Formula & Space group & Method & Remark & E$_{mix}$ (ref. Ga$_2$Se$_3$ and Ga$_2$Te$_3$, both Cc) [meV per atom] \\
\hline
triclinic Ga$_2$TeSe$_2$ & P1 & OFR2 & doubtful: it includes the strain energy of another functional's geometry & 7.807 \\